Computed values

According to r2SCAN+rVV10, a (031)-oriented surface of CuMgInTe3 (#20) has a surface energy per unit area of 0.52 J/m².